First-principles data

Crystal; System; Functional; Remark; Result
adsorbate layer of SiCl on Si-terminated C54-type TiSi2(111); 1.36 nm² cell; RPBE//rev-vdW-DF2; not checked against measurements; "mean formation energy per adsorbate (0.7 per nm², against SiH4(g), HCl(g) and H2(g)) -0.46 eV; mean formation energy per adsorbate (7.3 per nm², against SiH4(g), HCl(g) and H2(g)) -0.61 eV"
atomic C adsorbed on Si-terminated RhSi(011) (MnP structure type, axes b < a < c); 1.58 nm² cell; optB88-vdW//rev-vdW-DF2; "not checked against measurements; the surface itself rearranges; lies above a mixture of thinner and denser layers in rev-vdW-DF2"; "mean formation energy per adsorbate (5.1 per nm², against CH4(g) and H2(g)) 2.96 eV; mean formation energy per adsorbate (7.6 per nm², against CH4(g) and H2(g)) 2.95 eV"
an adlayer of CN on Mo(111); 1.2 nm² cell; optB88-vdW//rev-vdW-DF2; "the surface itself rearranges; at best metastable in rev-vdW-DF2; a forced packing, past saturation; lies above a mixture of thinner and denser layers in rev-vdW-DF2"; mean formation energy per adsorbate (16.6 per nm², against CH4(g), NH3(g) and H2(g)) 2.11 eV
an adlayer of iPr-amd on Co/Si-terminated CoSi2(110); 1.62 nm² cell, iPr-amd: N,N'-diisopropylacetamidinate; rev-vdW-DF2; "not checked against measurements; a forced packing, past saturation"; mean formation energy per adsorbate (2.5 per nm², against CH4(g), NH3(g) and H2(g)) 6.36 eV
adlayer of RuCp on Al-terminated RuAl(100); 1.61 nm² cell; RPBE//rev-vdW-DF2; "not checked against measurements; a forced packing, past saturation; the program warned about an electronic state"; mean formation energy per adsorbate (5.6 per nm², against Ru(s), CH4(g) and H2(g)) 8.29 eV
an adlayer of BH on Ru(0001); 1.02 nm² cell; r²SCAN+rVV10//rev-vdW-DF2; lies above a mixture of thinner and denser layers in rev-vdW-DF2; "mean formation energy per adsorbate (3.9 per nm², against BH3(g) and H2(g)) -2.09 eV; mean formation energy per adsorbate (9.8 per nm², against BH3(g) and H2(g)) -2.04 eV"
an adlayer of atomic Cl on N/Ti-terminated TiN(100); 1.07 nm² cell; RPBE//rev-vdW-DF2; not checked against measurements; "mean formation energy per adsorbate (0.9 per nm², against Cl2(g)) -2.32 eV; mean formation energy per adsorbate (3.7 per nm², against Cl2(g)) -2.09 eV; mean formation energy per adsorbate (5.6 per nm², against Cl2(g)) -1.94 eV; mean formation energy per adsorbate (7.5 per nm², against Cl2(g)) -1.74 eV; mean formation energy per adsorbate (9.3 per nm², against Cl2(g)) -1.50 eV; mean formation energy per adsorbate (11.2 per nm², against Cl2(g)) -1.27 eV"
adlayer of atomic Mo on Mo/Si-terminated tetragonal MoSi2(110); 1.25 nm² cell; RPBE//rev-vdW-DF2; "not checked against measurements; lies above a mixture of thinner and denser layers in rev-vdW-DF2"; "mean formation energy per adsorbate (3.2 per nm², against Mo(s)) 1.19 eV; mean formation energy per adsorbate (5.6 per nm², against Mo(s)) 1.10 eV; mean formation energy per adsorbate (7.2 per nm², against Mo(s)) 0.98 eV; mean formation energy per adsorbate (8.8 per nm², against Mo(s)) 0.96 eV; mean formation energy per adsorbate (11.2 per nm², against Mo(s)) 0.82 eV; mean formation energy per adsorbate (12.8 per nm², against Mo(s)) 0.77 eV"